Simulation summary

The (110) surface of orthorhombic MgN₂Si was studied in r²SCAN+rVV10 (remark: may be polar), where its γ_surf equals 2.6 J/m2.
Within r²SCAN, the (102) surface of orthorhombic AuLaLi₂ [#59] is found to have a γ_surf of 0.7 J/m2.
La4Ce7O20 [P-1] was studied in r²SCAN, where its net spin moment equals 0.0 μ_B/atom.
orthorhombic HfRb₂S₄ [#61] was studied in r²SCAN+rVV10, where its shear modulus equals 14 GPa and its Young's modulus equals 35 GPa.
Within r²SCAN, Ca5Si2N6 [C2/m] is found to have a maximum over directions of the r2SCAN lattice thermal conductivity (LTC) at 300 K of 2.38 W m⁻¹ K⁻¹.
Within r²SCAN, the (310) surface of cubic Fe₃Zr [#221] is found to have a γ_surf of 1.6 J/m2.
Within r²SCAN, rhombohedral Lu₆O₁₂W [#148] is found to have a highest principal lattice thermal conductivity (LTC) at 300 K from an r2SCAN phonon BTE calculation of 5.02 W m⁻¹ K⁻¹.
monoclinic P₂Se₆Sn₂ [#14] (temperature: 600, bands: hse06, carriers: electrons, doping: 19) was studied in phonons at Γ and the response to a field (r²SCAN+rVV10), where its static permittivity entered in the AMSET transport calculation equals 41.3 and its effective PO phonon energy ħω_PO equals 14 meV.